compound & space group & system & method & result \\
\hline
tetragonal uranium gold antimonide (UAuSb$_2$) & P4/nmm, tetragonal & - & SOGGA & density of states N(E) averaged over approximately E$_F$ ± 0.4 eV 1.643 states/eV per atom; max. atomic spin moment m$_s$ 2.166 Bohr magnetons \\
LaOs4As12 & Im-3 & - & r²SCAN & density of states N(E) averaged over approximately E$_F$ ± 0.4 eV 0.582 states/eV per atom \\
hexagonal Ba-Ga-Cd compound Ba$_5$Ga$_5$Cd & P$\bar{6}$m2, hexagonal & - & N12 & density of states N(E) averaged over approximately E$_F$ ± 0.4 eV 0.636 states/eV per atom \\
triclinic Fe-Pt-Ni compound FePt$_3$Ni$_2$ & P1, triclinic & P1 configuration & r²SCAN+rVV10 & density of states N(E) averaged over approximately E$_F$ ± 0.4 eV 0.760 states/eV per atom; spin polarization P close to the Fermi level -55.10 %; max. atomic spin moment m$_s$ 3.397 Bohr magnetons \\